Crystal & Space group & Theory & Specific surface energy [J/m^2] \\
\hline
PtEr(211) surface & Pnma & r2SCAN & 1.4 \\